Q: What does hybrid DFT (HSE06) give for calcium indium tin oxide (CaIn₂SnO₆) [R3̄]?
A: The computed band-gap energy is 3.85 eV.

Task: estimate the hybrid DFT (HSE06) result for tin tantalum oxide (Sn₂Ta₂O₇) [C2/m] (+3% (001) biaxial strain, out-of-plane dimension fixed).
Answer: computed band-gap energy 2.98 eV